Relaxed structures from a DFT study of Pt on Zn's site in MgZn3Se4 (P-43m)

They can include metastable forms and reference structures, such as a clean host or a free molecule. Learned potentials proposed many of the starting structures, and made any amorphous part.

A periodic cell (Mg6PtSe24Zn17, charge +2, net moment 2 μB), relaxed in DD-RSH-CAM:
48
Lattice="-5.7376 -5.7376 5.7376 -5.7376 5.7376 5.7376 -5.7376 0 -11.4751" pbc="T T T"
Se -7.183 -1.44 -10.001
Se -9.98 -1.428 -7.226
Se -7.244 1.623 -7.192
Zn -8.486 -2.768 -5.847
Mg -5.685 0.059 -5.757
Zn -8.733 2.972 -5.626
Se -9.978 -4.117 -4.282
Se -7.14 -1.435 -4.317
Se -10.046 1.413 -4.263
Pt -11.479 -2.844 -2.864
Zn -8.554 -0.006 -2.936
Zn -2.87 -0.038 -2.871
Zn -11.477 2.874 -2.868
Zn -14.399 -0.006 -2.801
Zn -5.77 2.865 -2.845
Se -7.141 -4.262 -1.465
Se -4.266 -1.472 -1.451
Se -12.909 1.416 -1.473
Se -7.24 1.434 -1.464
Se -10.032 4.299 -1.474
Se -9.971 -1.603 -1.445
Mg -11.493 -0.035 0.018
Mg -5.75 -0.017 -0.024
Zn -8.62 2.873 -0.009
Zn -8.489 -2.995 0.12
Se -10.003 1.424 1.424
Se -10.027 -4.271 1.502
Se -7.182 -1.454 1.471
Se -12.974 -1.429 1.492
Se -4.335 1.473 1.462
Se -7.21 4.263 1.451
Zn -5.703 -2.873 2.843
Zn -2.899 0.023 2.779
Zn -11.413 2.866 2.841
Zn -8.607 -0.005 2.869
Zn -5.8 2.864 2.894
Zn -14.316 0.025 2.957
Se -7.186 -4.272 4.232
Se -10.033 -1.453 4.268
Se -7.209 1.422 4.314
Se -4.342 4.302 4.316
Zn -8.724 -2.999 5.614
Mg -5.726 -0.038 5.725
Zn -8.594 2.872 5.742
Mg -5.793 -5.68 5.756
Mg -11.468 -0.016 5.762
Se -7.252 -1.609 7.191
Se -9.973 1.434 7.2

A periodic cell (Mg6PtSe24Zn17, charge +1, net moment 3 μB), relaxed in DD-RSH-CAM:
48
Lattice="-5.7376 -5.7376 5.7376 -5.7376 5.7376 5.7376 -5.7376 0 -11.4751" pbc="T T T"
Se -7.214 1.465 -7.201
Zn -8.579 -2.824 -5.763
Mg -11.459 0.008 -5.75
Mg -5.695 -0.001 -5.734
Zn -8.638 2.913 -5.712
Se -10.006 -4.268 -4.27
Se -7.18 -1.452 -4.29
Se -10.017 1.459 -4.283
Pt -11.479 -2.866 -2.865
Zn -8.569 0.028 -2.913
Zn -2.87 -0.01 -2.869
Zn -11.477 2.869 -2.869
Zn -5.736 2.867 -2.854
Zn -14.383 0.028 -2.825
Se -7.179 -4.273 -1.467
Se -10.001 -1.465 -1.469
Se -4.276 -1.462 -1.46
Se -12.937 1.46 -1.454
Se -7.203 1.454 -1.459
Se -10.015 4.267 -1.461
Zn -8.572 -2.915 0.026
Mg -11.496 0.008 0.013
Mg -5.739 -0.007 -0.008
Mg -0.045 0 -0.001
Zn -8.603 2.863 0.006
Se -10.009 1.445 1.45
Se -10.016 -4.271 1.47
Se -12.937 -1.456 1.467
Se -7.202 -1.458 1.452
Se -4.298 1.465 1.466
Se -7.202 4.275 1.46
Zn -2.897 -0.022 2.82
Zn -5.74 -2.871 2.853
Zn -14.319 -0.02 2.917
Zn -8.607 -0.007 2.868
Zn -11.451 2.867 2.858
Zn -5.763 2.868 2.878
Se -7.198 -4.271 4.266
Se -10.013 -1.457 4.285
Se -4.28 -1.456 4.272
Se -7.205 1.445 4.286
Se -4.299 4.287 4.292
Zn -8.642 -2.915 5.709
Mg -11.478 -0.008 5.746
Zn -8.611 2.863 5.729
Se -7.215 -1.466 7.208
Se -10.011 1.454 7.195
Se -7.201 4.266 7.199

A periodic cell (Mg6PtSe24Zn17, net moment 2 μB), relaxed in DD-RSH-CAM with forces of up to 0.19 eV/Å left:
48
Lattice="-5.7376 -5.7376 5.7376 -5.7376 5.7376 5.7376 -5.7376 0 -11.4751" pbc="T T T"
Se -7.204 -1.408 -9.993
Se -7.348 1.513 -7.109
Zn -8.5 -2.805 -5.815
Mg -5.736 0.073 -5.777
Mg -11.481 -5.666 -5.698
Mg -11.496 -0.053 -5.679
Zn -8.714 2.93 -5.664
Se -9.857 -4.234 -4.373
Se -7.139 -1.429 -4.301
Se -12.914 -1.545 -4.186
Se -10.056 1.449 -4.247
Pt -11.473 -3.136 -2.878
Zn -8.611 -0.034 -2.894
Zn -2.869 -0.001 -2.868
Zn -11.475 2.9 -2.87
Zn -5.731 2.853 -2.87
Zn -14.345 -0.031 -2.842
Se -10.046 -1.547 -1.55
Se -7.161 -4.265 -1.46
Se -4.273 -1.461 -1.454
Se -12.895 1.45 -1.492
Se -7.221 1.45 -1.478
Se -10.013 4.329 -1.48
Mg -11.461 -0.054 -0.056
Zn -8.6 -2.862 -0.026
Mg -5.753 0.001 -0.012
Zn -8.621 2.88 -0.021
Se -10.018 1.434 1.417
Se -9.995 -4.264 1.45
Se -12.914 -1.465 1.458
Se -7.202 -1.459 1.457
Se -4.316 1.47 1.46
Se -7.206 4.275 1.457
Zn -11.447 2.865 2.844
Zn -5.745 -2.88 2.871
Zn -14.288 0.022 2.858
Zn -8.609 0.006 2.869
Zn -2.922 0.028 2.883
Zn -5.768 2.863 2.893
Se -7.218 -4.262 4.288
Se -10.017 -1.458 4.282
Se -4.301 -1.459 4.283
Se -7.199 1.434 4.321
Se -4.341 4.307 4.301
Zn -8.618 -2.86 5.763
Mg -11.465 0.002 5.753
Zn -8.594 2.882 5.758
Se -9.995 1.452 7.217

A periodic cell (Mg6PtSe24Zn17, charge -1, net moment 1 μB), relaxed in DD-RSH-CAM with forces of up to 0.13 eV/Å left:
48
Lattice="-5.7376 -5.7376 5.7376 -5.7376 5.7376 5.7376 -5.7376 0 -11.4751" pbc="T T T"
Zn -8.565 0.081 -8.558
Se -7.149 1.622 -7.249
Se -9.972 -1.414 -7.139
Mg -5.732 0.079 -5.831
Zn -8.624 -2.923 -5.672
Zn -8.646 2.823 -5.738
Mg -11.425 -5.674 -5.644
Se -7.135 -1.435 -4.339
Se -10.062 -4.18 -4.197
Se -10.048 1.415 -4.248
Zn -8.538 -0.017 -2.896
Zn -2.86 -0.025 -2.851
Zn -11.487 2.881 -2.865
Pt -11.624 -2.19 -2.553
Se -4.288 -1.48 -1.457
Se -12.968 1.481 -1.489
Se -7.167 1.485 -1.474
Se -10.003 4.294 -1.486
Se -9.709 -1.445 -1.281
Mg -11.579 -0.204 -0.226
Mg -5.758 -0.019 -0.008
Zn -8.664 2.826 -0.013
Zn -8.441 -2.982 0.099
Se -12.968 -1.489 1.446
Se -10.118 1.383 1.358
Se -7.225 4.242 1.449
Se -9.996 -4.306 1.469
Se -7.154 -1.449 1.537
Se -1.477 -1.43 1.475
Se -4.325 1.433 1.478
Zn -11.471 -2.851 2.83
Zn -8.664 0.041 2.825
Zn -14.377 0.053 2.779
Zn -11.453 2.845 2.812
Zn -5.774 2.856 2.898
Zn -5.71 -2.827 2.965
Se -12.879 1.409 4.247
Se -7.191 -4.303 4.3
Se -10.023 -1.462 4.254
Se -7.233 1.438 4.302
Se -4.346 4.274 4.316
Zn -8.673 -2.929 5.714
Mg -5.799 -0.058 5.798
Mg -11.471 -0.036 5.753
Zn -8.618 2.869 5.772
Se -7.395 -1.454 7.169
Se -10.082 1.491 7.219
Zn -8.687 0.01 8.63

A periodic cell (Mg6PtSe24Zn17, charge -2), relaxed in DD-RSH-CAM:
48
Lattice="-5.7376 -5.7376 5.7376 -5.7376 5.7376 5.7376 -5.7376 0 -11.4751" pbc="T T T"
Zn -8.576 0.118 -8.524
Se -7.102 1.626 -7.316
Se -9.999 -1.387 -7.13
Mg -5.82 0.096 -5.816
Zn -8.534 2.868 -5.823
Mg -11.404 -5.664 -5.661
Zn -8.637 -2.918 -5.682
Se -10.075 1.597 -4.375
Se -7.215 -1.42 -4.322
Se -10.074 -4.164 -4.19
Se -4.308 1.399 -4.216
Zn -9.17 -0.371 -3.219
Zn -5.765 -2.86 -2.922
Zn -11.5 2.95 -2.884
Zn -2.884 -0.034 -2.826
Zn -5.78 2.894 -2.839
Pt -11.237 -1.795 -2.648
Se -7.281 1.467 -1.577
Se -12.994 1.548 -1.524
Se -10.032 4.336 -1.469
Se -4.342 -1.453 -1.438
Se -9.527 -1.356 -1.027
Mg -11.575 -0.173 -0.348
Mg -5.859 0.069 -0.062
Zn -8.636 2.816 -0.066
Zn -8.434 -3.107 0.164
Se -10.149 1.442 1.345
Se -12.918 -1.432 1.414
Se -7.24 4.273 1.44
Se -7.147 -1.446 1.534
Se -1.503 -1.383 1.452
Se -4.333 1.454 1.452
Zn -14.393 0.036 2.756
Zn -8.696 0.055 2.774
Zn -5.752 2.908 2.865
Zn -5.707 -2.802 2.968
Se -12.876 1.377 4.241
Se -7.271 1.505 4.229
Se -7.187 -4.293 4.296
Se -9.974 -1.462 4.272
Mg -11.451 -0.045 5.739
Mg -5.814 0.061 5.743
Zn -8.587 -2.89 5.779
Zn -8.634 2.908 5.751
Se -7.253 -1.383 7.175
Se -10.083 1.515 7.197
Zn -8.638 0.041 8.568
Se -10.04 -1.412 10.007

A periodic cell (Mg6PtSe24Zn17), relaxed in DD-RSH-CAM:
48
Lattice="-5.7376 -5.7376 5.7376 -5.7376 5.7376 5.7376 -5.7376 0 -11.4751" pbc="T T T"
Se -7.179 -1.374 -9.975
Zn -8.589 0.147 -8.595
Se -9.941 -1.409 -7.219
Se -7.314 1.708 -7.104
Zn -8.428 -2.813 -5.877
Mg -5.744 0.148 -5.806
Mg -11.472 -5.59 -5.668
Mg -11.51 -0.131 -5.693
Zn -8.788 2.927 -5.599
Se -9.9 -4.033 -4.372
Se -7.11 -1.414 -4.335
Se -10.082 1.361 -4.216
Pt -11.476 -2.89 -2.869
Zn -14.326 -0.137 -2.879
Zn -8.628 -0.139 -2.859
Zn -2.87 -0.049 -2.869
Zn -11.475 2.883 -2.87
Zn -5.815 2.859 -2.9
Se -12.87 1.363 -1.524
Se -7.257 1.422 -1.489
Se -10.036 4.364 -1.499
Se -7.126 -4.269 -1.446
Se -9.915 -1.694 -1.373
Se -4.267 -1.487 -1.44
Zn -8.642 2.889 -0.054
Mg -11.446 -0.129 -0.043
Mg -5.766 -0.015 -0.024
Zn -8.473 -2.948 0.137
Se -10.017 1.426 1.396
Se -4.351 1.467 1.446
Se -7.211 4.248 1.441
Se -10.012 -4.286 1.506
Se -7.138 -1.451 1.528
Se -13.012 -1.411 1.483
Zn -11.435 2.865 2.828
Zn -5.661 -2.876 2.898
Zn -8.608 0.021 2.869
Zn -14.362 0.146 2.859
Zn -5.779 2.863 2.909
Se -7.201 -4.285 4.231
Se -10.08 -1.451 4.211
Se -7.198 1.426 4.342
Se -4.37 4.324 4.335
Zn -8.743 -2.949 5.599
Mg -11.451 -0.015 5.764
Zn -8.572 2.891 5.79
Se -7.304 -1.697 7.113
Se -9.958 1.423 7.225

A periodic cell (Mg6PtSe24Zn17, charge +1, net moment 1 μB), relaxed in DD-RSH-CAM:
48
Lattice="-5.7376 -5.7376 5.7376 -5.7376 5.7376 5.7376 -5.7376 0 -11.4751" pbc="T T T"
Se -7.185 -1.379 -9.989
Se -7.373 1.657 -7.074
Zn -8.418 -2.756 -5.906
Mg -5.726 0.119 -5.768
Mg -11.491 -5.621 -5.707
Mg -11.48 -0.093 -5.699
Zn -8.797 2.986 -5.572
Se -9.84 -4.091 -4.406
Se -7.12 -1.415 -4.324
Se -12.913 -1.668 -4.208
Se -10.081 1.407 -4.229
Pt -11.475 -3.185 -2.873
Zn -8.614 -0.073 -2.911
Zn -2.869 -0.02 -2.869
Zn -11.475 2.911 -2.869
Zn -14.342 -0.073 -2.826
Zn -5.773 2.859 -2.845
Se -7.13 -4.253 -1.452
Se -10.046 -1.665 -1.526
Se -4.263 -1.474 -1.452
Se -12.87 1.407 -1.511
Se -7.264 1.423 -1.481
Se -10.032 4.359 -1.484
Zn -8.544 -2.933 0.049
Mg -11.474 -0.091 -0.034
Mg -5.759 -0.009 -0.03
Zn -8.634 2.887 -0.03
Se -10.012 1.414 1.4
Se -10.014 -4.257 1.494
Se -7.19 -1.457 1.461
Se -12.969 -1.426 1.499
Se -4.348 1.481 1.452
Se -7.215 4.262 1.453
Zn -5.703 -2.876 2.845
Zn -2.903 0.088 2.84
Zn -11.418 2.865 2.828
Zn -8.608 0.001 2.869
Zn -14.31 0.086 2.901
Zn -5.797 2.861 2.908
Se -7.2 -4.256 4.243
Se -4.246 -1.424 4.243
Se -10.028 -1.457 4.278
Se -7.202 1.412 4.339
Se -4.363 4.322 4.322
Zn -8.672 -2.935 5.687
Mg -11.459 -0.008 5.769
Zn -8.58 2.888 5.766
Se -9.952 1.425 7.218

A periodic cell (Mg6PtSe24Zn17, net moment 2 μB), relaxed in HSE06:
48
Lattice="-5.7376 -5.7376 5.7376 -5.7376 5.7376 5.7376 -5.7376 0 -11.4751" pbc="T T T"
Se -7.206 -1.47 -9.993
Se -7.187 1.535 -7.276
Se -9.97 -1.464 -7.175
Mg -5.726 0.047 -5.797
Zn -8.636 2.852 -5.76
Mg -11.49 -5.691 -5.678
Zn -8.58 -2.884 -5.715
Mg -11.496 -0.047 -5.714
Se -7.164 -1.443 -4.306
Se -10.01 1.428 -4.268
Se -10.032 -4.2 -4.198
Pt -11.475 -2.596 -2.863
Zn -8.564 -0.012 -2.874
Zn -2.87 -0.021 -2.869
Zn -11.476 2.846 -2.869
Se -7.17 -4.284 -1.47
Se -4.263 -1.485 -1.466
Se -12.943 1.431 -1.469
Se -7.19 1.474 -1.474
Se -10.009 4.269 -1.482
Se -9.843 -1.496 -1.367
Mg -11.458 -0.045 -0.022
Mg -5.75 -0.022 -0.011
Zn -8.616 2.861 -0.011
Zn -8.503 -2.929 0.087
Se -12.983 -1.464 1.437
Se -10.007 -4.285 1.473
Se -7.161 -1.466 1.52
Se -10.005 1.457 1.452
Se -4.306 1.452 1.469
Se -7.215 4.251 1.466
Zn -11.505 -2.862 2.824
Zn -11.461 2.87 2.849
Zn -5.708 -2.865 2.912
Zn -14.35 0.02 2.876
Zn -8.606 0.007 2.869
Zn -2.866 0.018 2.86
Zn -5.752 2.87 2.888
Se -10.052 -1.464 4.219
Se -7.207 -4.285 4.263
Se -7.207 1.456 4.285
Se -4.314 4.295 4.306
Zn -8.71 -2.928 5.651
Mg -11.466 -0.021 5.749
Zn -8.598 2.861 5.746
Se -7.368 -1.502 7.109
Se -10.021 1.472 7.21
Zn -8.648 -0.014 8.61

A periodic cell (Mg6PtSe24Zn17, charge +2), relaxed in DD-RSH-CAM:
48
Lattice="-5.7376 -5.7376 5.7376 -5.7376 5.7376 5.7376 -5.7376 0 -11.4751" pbc="T T T"
Se -7.213 -1.433 -9.976
Se -7.372 1.631 -7.302
Se -10.025 -1.467 -7.16
Mg -5.686 0.139 -5.873
Zn -8.443 -2.756 -5.81
Mg -11.519 -0.098 -5.652
Zn -8.772 2.981 -5.665
Mg -11.529 -5.601 -5.602
Se -7.059 -1.38 -4.371
Se -10.056 1.429 -4.278
Se -9.832 -4.12 -4.169
Se -13.072 -1.6 -4.083
Zn -8.485 0.05 -3.015
Pt -11.478 -2.936 -2.885
Zn -2.867 -0.008 -2.868
Zn -11.477 2.884 -2.869
Zn -5.727 2.86 -2.864
Zn -14.478 0.057 -2.721
Se -9.9 -1.616 -1.652
Se -4.258 -1.473 -1.47
Se -12.9 1.431 -1.459
Se -7.228 1.464 -1.487
Se -10.003 4.304 -1.497
Mg -11.441 -0.099 -0.085
Mg -5.776 -0.032 -0.051
Zn -8.478 -2.998 0.034
Zn -8.62 2.874 -0.004
Se -10.004 -4.258 1.449
Se -12.926 -1.473 1.427
Se -7.212 -1.47 1.449
Se -10.001 1.386 1.388
Se -4.406 1.458 1.474
Se -7.218 4.262 1.47
Zn -3.016 -0.038 2.776
Zn -11.385 2.868 2.796
Zn -5.75 -2.871 2.865
Zn -8.608 -0.009 2.868
Zn -5.825 2.865 2.937
Zn -14.189 -0.046 2.969
Se -7.208 -4.253 4.291
Se -10.007 -1.469 4.287
Se -7.214 1.388 4.347
Se -12.804 1.461 4.263
Se -4.422 4.355 4.372
Zn -8.736 -2.992 5.704
Zn -8.592 2.876 5.74
Mg -11.44 -0.03 5.79
Se -9.991 1.472 7.223

A periodic cell (Mg6PtSe24Zn17, net moment 2 μB), relaxed in DD-RSH-CAM:
48
Lattice="-5.7376 -5.7376 5.7376 -5.7376 5.7376 5.7376 -5.7376 0 -11.4751" pbc="T T T"
Se -7.197 -1.464 -9.999
Zn -8.595 0.025 -8.615
Se -7.165 1.535 -7.27
Se -9.971 -1.454 -7.17
Mg -5.729 0.043 -5.794
Zn -8.633 2.848 -5.759
Mg -11.488 -5.694 -5.68
Zn -8.584 -2.889 -5.715
Se -7.161 -1.438 -4.311
Se -10.018 1.417 -4.275
Se -10.053 -4.201 -4.204
Pt -11.475 -2.587 -2.864
Zn -8.571 -0.017 -2.869
Zn -2.87 -0.022 -2.869
Zn -11.476 2.843 -2.869
Zn -5.772 2.877 -2.914
Se -4.272 -1.477 -1.456
Se -12.935 1.419 -1.462
Se -7.186 1.465 -1.467
Se -10.018 4.275 -1.476
Se -9.854 -1.491 -1.347
Mg -11.456 -0.041 -0.012
Mg -5.751 -0.021 -0.009
Zn -8.615 2.862 -0.013
Zn -8.504 -2.936 0.093
Se -12.982 -1.453 1.433
Se -10.011 1.454 1.449
Se -10.018 -4.295 1.47
Se -7.154 -1.459 1.514
Se -4.311 1.446 1.463
Se -7.206 4.26 1.456
Zn -5.703 -2.863 2.912
Zn -14.358 0.026 2.876
Zn -8.606 0.008 2.869
Zn -11.463 2.873 2.85
Zn -5.75 2.873 2.886
Se -10.059 -1.458 4.224
Se -7.196 -4.295 4.266
Se -12.903 1.447 4.274
Se -7.201 1.453 4.289
Se -4.316 4.3 4.312
Zn -8.71 -2.935 5.644
Mg -11.465 -0.02 5.747
Zn -8.599 2.861 5.748
Mg -5.76 -0.043 5.751
Se -7.357 -1.497 7.088
Se -10.026 1.463 7.203
Zn -8.642 -0.019 8.606
